Computed values

Nb incorporated on the Hf sublattice in monoclinic HfO₂ (charge 0, spin 1/2, about C1 symmetry, nucleus: Hf with 7 O at 2.03 to 2.26 Å, 3.28 Å from the atom with the most spin) was studied in DD-PBE0 on HSE06 geometries (remark: hardly checked against measurements for such a metal; the isotropic part lacks core polarization), where its isotropic ¹⁷⁷Hf hyperfine coupling a equals 7.51 MHz and its axial ¹⁷⁷Hf hyperfine coupling b (A∥ = a + 2b) equals 0.30 MHz. Sc incorporated on the Hf sublattice next to F incorporated on the O sublattice in HfZrO₄ (space group Pc) (polar orthorhombic phase, Hf and Zr in alternate (001) planes, charge -1, spin 1/2, on the O site with 2 Hf and 1 Zr at a mean 2.11 Å, about C1 symmetry, nucleus: Hf with 7 O at 2.06 to 2.32 Å, 3.26 Å from the atom with the most spin) was studied in DD-PBE0 on HSE06 geometries (remark: hardly checked against measurements for such a metal; the isotropic part lacks core polarization), where its isotropic ¹⁷⁷Hf hyperfine coupling a equals -10.9 MHz and its axial ¹⁷⁷Hf hyperfine coupling b (A∥ = a + 2b) equals 2.34 MHz.